DFT results

r2SCAN run on non-crystalline InGaZnO4 formed by cooling at 3 kelvin per picosecond, O atom (bonded to 2 In, 1 Ga and 1 Zn; to 2 In and 2 Zn without the defect; 2.67 Å from the defect) at interstitial H (charge -1; as H on metal; nearest metals In at 1.9 Å, Zn at 1.9 Å, Zn at 2.5 Å, In at 3.2 Å and In at 3.3 Å) (remark: not checked against measurements; a learned potential made the glass; usually not the lowest form at this charge; includes a lasting rearrangement of the glass; without the cell's charged background, about 0.2 eV higher per unit of positive charge; with the core hole its sign may differ) finished: initial-state contribution to the O 1s binding energy shift from the average over O atoms in the defect-free film = -0.21 eV, O 1s BE shift (initial state only, same atom, defective minus pristine) = -0.02 eV